r2SCAN gives neodymium disilicate (Nd2Si2O7) [P21/c] a band center of the strongest IR absorption of 875 1/cm, an intensity of the strongest IR band of 754 km/mol, a total IR intensity of 8336 km/mol and an ωLO,max of 1050 1/cm.
r2SCAN and HSE06 predicts that barium palladium chromium oxide (BaPdCr2O8) [P-3] has a band center of the strongest IR absorption of 868 1/cm, an intensity of the strongest IR band of 5938 km/mol, a total IR intensity of 8421 km/mol and an ωLO,max of 972 1/cm.
r2SCAN+rVV10 and r2SCAN predicts that KZnAs [P-6m2] has a band center of the strongest IR absorption of 248 1/cm, an intensity of the strongest IR band of 423 km/mol, a total IR intensity of 535 km/mol and an ωLO,max of 274 1/cm.
r2SCAN+rVV10 and r2SCAN gives Ba3NbAs3O [Pnma] a band center of the strongest IR absorption of 653 1/cm, an intensity of the strongest IR band of 764 km/mol, a total IR intensity of 2702 km/mol and an ωLO,max of 673 1/cm.